First-principles data

Crystal	Symmetry	Case	Method	Remark	Substitution energy E<sub>sub</sub> [eV]
HgRbSbSe<sub>3</sub>	P2<sub>1</sub>/c	Al substitutional on Hg, 1 in 4	r2SCAN meta-GGA	doubtful: the k-mesh, or the interpolation on it, may be too coarse	-1.06
In<sub>2</sub>FeTi<sub>6</sub>	P-62m	Hf substitutional on Ti (13-fold site), 1 in 18	r2SCAN meta-GGA	-	0.05
Al<sub>4</sub>Cu<sub>4</sub>WTa<sub>3</sub>	Cm	Hf substitutional on Ta (next to 7 Al, 5 Cu, 1 Ta and 3 W), 1 in 9	optPBE-vdW	doubtful: it includes the strain energy of another functional's geometry	-0.27
In2GaP3	Pmm2	Sb substituting for P (site 4 of 4), 1 in 12	DFT-LDA	doubtful: it includes the strain energy of another functional's geometry	0.79
V2Mo2Ge3Si5	Amm2	Hf substituting for V (next to 3 Ge and 7 Si), 1 in 6	GGA-PBEsol	-	0.38
Mg4CuGa	I422	Ag substituting for Mg, 1 in 16	GGA-PBEsol	doubtful	-0.01
Cu<sub>13</sub>Pd<sub>2</sub>	P-1	Ag substitutional on Pd, 1 in 4	r2SCAN+SOC	doubtful: it includes the strain energy of another functional's geometry	0.77
Ga<sub>3</sub>PtSr	I4mm	Au substitutional on Pt, 1 in 5	r2SCAN+SOC	doubtful: it includes the strain energy of another functional's geometry	0.66
Cu<sub>2</sub>CaO<sub>3</sub>	Pmmn	Bi substitutional on Ca, 1 in 8	r2SCAN+SOC	doubtful: it includes the strain energy of another functional's geometry	5.05
Al<sub>3</sub>In<sub>4</sub>P<sub>3</sub>As<sub>4</sub>	Cm	Hg substitutional on Al (site 2 of 3), 1 in 9	HSE06 hybrid DFT	-	2.24
dicalcium aluminate	Ima2	S substitutional on O (site 3 of 3), 1 in 20	HSE06 hybrid DFT	-	3.52
tetragonal SrHfO3	I4/mcm	Ir substituting for Sr, 1 in 6	DFT-LDA	doubtful: it includes the strain energy of another functional's geometry	11.34
SbTe	P-3m1	Re substitutional on Sb (site 2 of 3), 1 in 18	r2SCAN+rVV10	-	1.62
VSiTe	P4/nmm	Se substitutional on Te, 1 in 8	PET-OMat-S (machine-learned potential)	doubtful: it includes the strain energy of another functional's geometry	-0.45
Sc<sub>3</sub>SiS<sub>2</sub>	C2/m	In substitutional on Sc (site 1 of 2), 1 in 15	HSE06 hybrid DFT	-	3.59
RhLaP	I4<sub>1</sub>md	Sr substitutional on La, 1 in 10	r2SCAN meta-GGA	-	1.11